Calculated properties

SevenNet-l3i5+D3(BJ) (machine-learned potential) predicts that MgSn5O6 (space group Pmm2) has a compression modulus of 36 GPa.

DFT-HSE06 gives a neutral nitrogen monovacancy (next to 1 Si) in Sn3Si3N8 (space group P-6) (simulation box of 28 atoms) a theoretical E_LUMO − E_HOMO of 0.000 eV.

DFT-HSE06 predicts that a (010) slab of ScIn2AlN4 (space group Cm) (8.5 Å slab) has a conduction band minimum below the vacuum level of 3.28 eV.

DFT (LDA) gives germanium incorporated on the phosphorus sublattice (next to 4 Nb and 2 Ta) in TaNbP2 (space group Imm2) (doped at 1 in 18, biaxially strained by +0.5% in the (010) plane (tetragonal {100})) an a-axis lattice constant of 3.299 angstrom, a length of lattice vector b of 3.311 angstrom, a lattice parameter c of 11.30 angstrom, an avg. dopant–NN distance (6 neighbors) of 2.561 angstrom and a change in average atomic volume of 0.480 %.

PBE+D3(BJ) predicts that a two-dimensional crystal of TiSnSSe3 (space group Pm) (3L) has a cleavage energy E_cl of 0.39 J/m^2.

DFT (LDA) gives Sb substituting for Bi in MnBi (space group P63/mmc) (12.5% Sb) an a-axis lattice constant of 4.108 angstrom, a lattice parameter c of 5.467 angstrom, an avg. dopant–NN distance (6 neighbors) of 2.655 angstrom and a change in average atomic volume of -1.860 %.

DFT (LDA) predicts that Si4GeC3 (space group P3m1) has a volume of 12.7 Å³/atom.

DFT-r2SCAN predicts that NbW2MoS8 (space group P3m1) has a N(E) within ~0.4 eV of E_F of 0.194 states/eV per atom.